Calculated properties

crystal, case, method, longest Hf–X distance (X = first-shell neighbor) [Å], strain perpendicular to the (001) plane [%]
ferroelectric orthorhombic hafnium dioxide, -1.2% isotropic strain within the (001) plane, GGA-PBEsol, 2.199, 0.819